Simulation summary

Crystal; Space group; System; Theory; Remark; Result; experiment
Cu2IN; C2; -; PET-OMAD-S (machine-learned potential); without LO-TO splitting; top zone-centre optical mode 739 1/cm; -
Mg2N4SiSn; I-4; uniaxially strained by -0.8% along [001]; DFT-PBE; -; "hole effective mass (harmonic mean over directions) 1.076 m_0; E_strained − E_unstrained 0.208 meV atom⁻¹; uniaxial stress σ (positive in tension) -0.679 GPa"; -
CaMg2I6; -; sheet; DFT-HSE06; -; calculated VBM–CBM gap 4.61 eV; -
NbP2Ta; Imm2; +2.25% strain along [010], no Poisson relaxation; DFT-PBE; -; calculated VBM–CBM gap 0.00 eV; -
Mn2O5Sb2; P-3m1; -; rev-vdW-DF2; -; "theoretical density 5.856 g cm⁻³; mean nearest-neighbor separation 2.213 Å; a 3.349 Å; c-axis lattice parameter 12.65 Å; average Mn-site bond length (6 nearest neighbors) 2.253 Å"; -
FMnO4Sr3; Cc; -; PBE+U; -; "a 13.52 Å; unit-cell parameter b 6.889 Å; c-axis lattice parameter 6.839 Å; conventional unit-cell parameter β 119.6 deg"; -
3C-germanium carbide; -; +2% (001) biaxial strain; GFN1-xTB (tight binding); -; "hole effective mass (harmonic mean over directions) 0.466 m_0; E_strained − E_unstrained 8.653 meV atom⁻¹; mean in-plane normal stress in the tension-positive convention 5.470 GPa"; -
1T-nickel ditelluride; -; -; PBE+D3(BJ); -; formation energy per atom -0.27 eV per atom; formation enthalpy -21 kcal/mol (298 K)
HfNbCN; P4/mmm; -; MACE-MPA-0 (machine-learned potential); -; "second-order elastic constant C44 123.3 GPa; isotropic Poisson ratio (VRH) 0.272; longitudinal sound speed in the polycrystalline material 7.026 km s⁻¹; S-wave velocity of the polycrystalline material 3.934 km s⁻¹; ΘD (elastic) 577.3 K"; -
NbW3S3Se5; Pm; +3.6% biaxial strain in the (001) plane; PBE+D3(BJ); -; "a 5.865 Å; unit-cell parameter b 3.388 Å; c-axis lattice parameter 12.33 Å; theoretical density 7.696 g cm⁻³; mean nearest-neighbor separation 2.485 Å; shortest Nb–X distance (X in the first shell) 2.457 Å"; -
TiO2 (titanium(IV) oxide); P3221; (0001) in-plane biaxial strain of +2.4%, no out-of-plane cell relaxation; GFN1-xTB (tight binding); -; "E_strained − E_unstrained 7.222 meV atom⁻¹; mean in-plane normal stress in the tension-positive convention 2.739 GPa"; -
Fe2Li5Ni3O10; P-1; -; PBE+U; -; formation energy per atom -1.68 eV per atom; -
V; Im-3m; at 3 GPa; DFT-r2SCAN; -; calculated VBM–CBM gap 0.00 eV; V (Im-3m) at ambient pressure: band gap 0 eV (a metal, no gap)
Cl5Li2Na3; C2/m; -; AM05; -; formation energy per atom -1.89 eV per atom; -
perovskite RbMnF3; Pm-3m; -; DFT-PBEsol; -; V/N 14.9 Å3/atom; -
CoNi3Si8; Pmmm; P = 15 GPa; DFT-PBEsol; -; "a 3.702 Å; unit-cell parameter b 5.195 Å; c-axis lattice parameter 7.408 Å; theoretical density 5.358 g cm⁻³; mean nearest-neighbor separation 2.248 Å; shortest Co–X distance (X in the first shell) 2.239 Å"; -